First-principles data

| compound | method | remark | ΔrH(298 K) [eV] |
|---|---|---|---|
| reaction MoH2Cp2(g) + 6 O3(g) → Mo(s) + 8 CO2(g) + 2 CO(g) + 6 H2(g) | ωB97M(2) with measured sublimation enthalpies | the same calculation in ωB97M-V missed its lab check | -47.91 |